DFT results

AgScS$_2$ (space group R3m), P substitutional on S (6-fold site), 1-in-14 replacement by PBE => length of lattice vector a 3.772 angstrom, cell parameter along the c axis 20.62 angstrom, avg. dopant–NN distance (6 neighbors) 2.552 angstrom, relative change in volume per atom 0.253 %
Na6O2BrCl (space group Fm-3m), Se substituting for Cl, 1 in 4 by r2SCAN => length of lattice vector a 9.007 angstrom, avg. dopant–NN distance (12 neighbors) 3.118 angstrom, relative change in volume per atom 0.532 %
InAlN$_2$ (space group P3m1), Si substitutional on Al (site 2 of 2), 1-in-8 replacement by PBEsol => length of lattice vector a 3.305 angstrom, cell parameter along the c axis 10.93 angstrom, avg. dopant–NN distance (4 neighbors) 1.837 angstrom, relative change in volume per atom 0.070 %
VOCl, sheet by PBEsol => length of lattice vector a 3.274 angstrom, unit-cell edge length b 3.833 angstrom, thickness between the outermost atoms 4.967 angstrom
In3GaSe3S (space group P3m1), Pb substituting for In (site 1 of 3), under +3% of biaxial strain in the (0001) plane (on the ordered crystal's own axes), 1 in 12 by PBE+D3(BJ) => length of lattice vector a 4.036 angstrom, cell parameter along the c axis 16.23 angstrom, avg. dopant–NN distance (4 neighbors) 2.859 angstrom, relative change in volume per atom 0.856 %
HfPtSi$_2$ (space group Pmn2$_1$) by PBEsol => length of lattice vector a 4.076 angstrom, unit-cell edge length b 5.704 angstrom, cell parameter along the c axis 5.241 angstrom
Pb$_2$ZrTiO$_6$ (space group I4mm), Br substitutional on O (site 2 of 3), 1-in-18 replacement by PBEsol => length of lattice vector a 5.649 angstrom, cell parameter along the c axis 9.292 angstrom, relative change in volume per atom 11.22 %
rhombohedral Al$_4$C$_3$ by PBE => length of lattice vector a 3.354 angstrom, cell parameter along the c axis 25.12 angstrom, mass density 2.931 g/cm³, average nearest-neighbor distance 1.974 angstrom, shortest nearest-neighbor distance 1.928 angstrom; vs observed: a = 3.33, c = 24.94 Å (D71), density = 2.95 g/cm³ (hexagonal, 298 K)
Ti$_3$NbB$_4$ (space group Pm), -2.4% biaxial strain in the (010) plane, indexed on the ordered cell by PBE => length of lattice vector a 4.503 angstrom, unit-cell edge length b 3.099 angstrom, cell parameter along the c axis 5.991 angstrom
TiO$_2$ (space group Pnma) by PBE => length of lattice vector a 5.981 angstrom, unit-cell edge length b 3.773 angstrom, cell parameter along the c axis 9.064 angstrom
ZrGeTe (space group P4/nmm), Hf substituting for Zr, 12.5% Hf by PBEsol => length of lattice vector a 3.844 angstrom, cell parameter along the c axis 8.541 angstrom, avg. dopant–NN distance (9 neighbors) 2.924 angstrom, relative change in volume per atom -0.152 %
KMgAs (space group Pmmn), -3% biaxial strain in the (100) plane, indexed on the ordered cell by PBE => length of lattice vector a 4.440 angstrom, unit-cell edge length b 4.632 angstrom, cell parameter along the c axis 7.632 angstrom
Ti$_3$Hf$_2$C$_2$N$_3$ (space group Cm), Si substitutional on C (next to 3 Hf and 3 Ti), x_Si = 16.7% by PBEsol => length of lattice vector a 10.33 angstrom, unit-cell edge length b 3.128 angstrom, cell parameter along the c axis 7.702 angstrom, avg. dopant–NN distance (6 neighbors) 2.390 angstrom, relative change in volume per atom 3.762 %
RhCo (space group P6$_3$/mmc) by PBEsol => length of lattice vector a 2.615 angstrom, cell parameter along the c axis 8.265 angstrom, mass density 10.98 g/cm³, average nearest-neighbor distance 2.559 angstrom, shortest nearest-neighbor distance 2.559 angstrom
MnAu2 (space group I4/mmm) by PBEsol => length of lattice vector a 3.334 angstrom, cell parameter along the c axis 8.631 angstrom, mass density 15.54 g/cm³, average nearest-neighbor distance 2.736 angstrom, shortest nearest-neighbor distance 2.736 angstrom; vs observed: a = 3.363 Å (293 K, X-ray diffraction), density = 15.33 g/cm³ (body-centred tetragonal, powder, Debye-Scherrer X-ray diffraction)
Mg$_2$Zn$_2$S$_3$Se (space group Cm), Ga substitutional on Zn (site 2 of 2), with 12.5% gallium and +1.6% equibiaxial strain parallel to (10$\bar{1}$0) in the ordered crystal's frame by PBEsol => length of lattice vector a 6.773 angstrom, unit-cell edge length b 3.984 angstrom, cell parameter along the c axis 13.16 angstrom, avg. dopant–NN distance (4 neighbors) 2.469 angstrom, relative change in volume per atom 0.990 %
YScN$_2$ (space group P4/mmm) by PBEsol => length of lattice vector a 3.314 angstrom, cell parameter along the c axis 4.672 angstrom, mass density 5.240 g/cm³, average nearest-neighbor distance 2.336 angstrom, shortest nearest-neighbor distance 2.336 angstrom
Ga$_3$AlO$_6$ (space group Cm), Sn substitutional on Ga (site 3 of 3), 1-in-9 replacement by PBEsol => length of lattice vector a 12.27 angstrom, unit-cell edge length b 3.032 angstrom, cell parameter along the c axis 5.867 angstrom, avg. dopant–NN distance (4 neighbors) 2.019 angstrom, relative change in volume per atom 3.529 %
kesterite-type Cu$_2$ZnSiSe$_4$, Ga substitutional on Zn, 1-in-4 replacement by r2SCAN => length of lattice vector a 5.569 angstrom, cell parameter along the c axis 11.06 angstrom, avg. dopant–NN distance (4 neighbors) 2.558 angstrom, relative change in volume per atom 1.416 %
ZrSnS$_2$Se$_2$ (space group P3m1) by PBE+D3(BJ) => length of lattice vector a 3.708 angstrom, cell parameter along the c axis 11.92 angstrom
MgAl$_2$O$_4$ (space group I4$_1$/amd), Sb substitutional on Mg, 1-in-4 replacement by PBE => length of lattice vector a 5.834 angstrom, cell parameter along the c axis 8.460 angstrom, avg. dopant–NN distance (4 neighbors) 2.190 angstrom, relative change in volume per atom 5.782 %
GeSiO4 (space group C2) by PBEsol => length of lattice vector a 8.913 angstrom, unit-cell edge length b 5.043 angstrom, cell parameter along the c axis 8.423 angstrom
antiperovskite Y$_3$TlC by PBEsol => length of lattice vector a 4.861 angstrom
Mn$_2$CoO$_3$ (space group Immm) by PBEsol => length of lattice vector a 3.035 angstrom, unit-cell edge length b 4.299 angstrom, cell parameter along the c axis 8.939 angstrom, mass density 6.175 g/cm³, average nearest-neighbor distance 2.121 angstrom, shortest nearest-neighbor distance 2.110 angstrom
B3 ZnO by PBE => length of lattice vector a 4.619 angstrom, mass density 5.484 g/cm³, average nearest-neighbor distance 2.000 angstrom, average distance between O and its 4 nearest neighbours 2.000 angstrom; vs observed: a = 4.463 Å (zinc blende); ZnO (zincite, P63mc): density = 5.61 g/cm³
anti-CdI2-type Ag$_2$O by PBE => length of lattice vector a 3.196 angstrom, cell parameter along the c axis 4.984 angstrom, mass density 8.728 g/cm³, average nearest-neighbor distance 2.339 angstrom, shortest nearest-neighbor distance 2.339 angstrom; vs observed: a = 3.072, c = 4.941 Å (CdI2 type (C6), high-pressure phase); Ag2O (Pn-3m): density = 7.14 g/cm³ (298 K)
Ga2AlP2As (space group P3m1) by LDA => length of lattice vector a 3.874 angstrom, cell parameter along the c axis 9.496 angstrom
Pb$_2$MgSeTe$_2$ (space group P3m1), In substitutional on Pb (next to 6 Te), 1-in-8 replacement by PBEsol => length of lattice vector a 4.311 angstrom, cell parameter along the c axis 10.73 angstrom, avg. dopant–NN distance (6 neighbors) 3.124 angstrom, relative change in volume per atom -0.994 %
chalcopyrite CuGaTe2 (space group I-42d), Se substituting for Te, 1 in 16 by r2SCAN => length of lattice vector a 6.013 angstrom, cell parameter along the c axis 11.94 angstrom, avg. dopant–NN distance (4 neighbors) 2.469 angstrom, relative change in volume per atom -1.303 %
TaNbC (space group Cm) by r2SCAN => length of lattice vector a 5.420 angstrom, unit-cell edge length b 9.389 angstrom, cell parameter along the c axis 4.928 angstrom, β (conventional cell) 90.00 °
L21 Ru$_2$FeSi by PBE => length of lattice vector a 5.904 angstrom
CoCu5 (space group P-3m1), Pd substituting for Cu (site 1 of 3), 20% Pd by PBEsol => length of lattice vector a 2.572 angstrom, cell parameter along the c axis 12.41 angstrom, avg. dopant–NN distance (12 neighbors) 2.599 angstrom, relative change in volume per atom 6.654 %